DFT results

Formula, Space group, Functional, Remark, ΔE_f [eV/atom], observed
AgPt7Ge2, Cm, r2SCAN meta-GGA, -, -0.2, -
Ta2WRu3, Amm2, HSE06 hybrid DFT, doubtful: it includes the strain energy of another functional's geometry, -0.1, -
ZnSe (zinc monoselenide), P6_3/mmc, PET-OMAD-S (machine-learned potential), -, -0.4, "ZnSe (F-43m): formation enthalpy -163 kJ/mol, or -0.845 eV/atom (298 K)"
NaSe2F2, C2/m, DFT-LDA, -, -1.5, -
CdHfN2, I-42d, HSE06 hybrid DFT, doubtful: it includes the strain energy of another functional's geometry, -0.8, -
Ag2SnSe3, Imm2, DFT-LDA, -, -0.2, -
SrAlSi, P4/nmm, DFT (PBEsol), -, -0.3, -
InB3P2Sb2, Cmm2, DFT-LDA, -, 0.3, -
Na2TlBiIBr5, P1, DFT (PBEsol), -, -1.2, -
Rb2PdF2Cl2, Pmm2, DFT (PBEsol), -, -1.8, -
CdCu2ZnO4, P-42m, MS-B86bl, -, -0.7, -
ZnCdAl3GaO8, P-1, MACE-MPA-0 (machine-learned potential), -, -2.3, -